DFT results

Compound; Space group; Case; Method; Single-axis r.m.s. atomic displacement √⟨u²⟩ of H at T = 0 K (r2SCAN meta-GGA) [Å]; Single-axis r.m.s. atomic displacement √⟨u²⟩ of H at T = 298 K (r2SCAN meta-GGA) [Å]
IrGdH6; F-43m, #216; element: H; harmonic phonons (r2SCAN, with PBEsol's Born charges); 0.1414; 0.168